When Ir deposition on an Ir(100) substrate by thermal ALD with sequential exposures to Ir(CH2CHCH2)(CO)3 and then H2 (doses: 10 Pa for 2 s then 100 Pa for 10 s, with 5 s purges) is calculated with a mean-field microkinetic model on optB88-vdW//rev-vdW-DF2 (worse than guessing on published processes) (remark: this model missed its lab check; the precursor already loosens a ligand as it lands; the model has no sink for the precursor's carbon, so any that stays limits growth; self-limited growth, with solid C favoured), the net Ir gain per ALD cycle at a substrate temperature of 100 °C is 0.78 atoms/nm² and the net Ir gain per ALD cycle at a substrate temperature of 200 °C is 1.9 atoms/nm².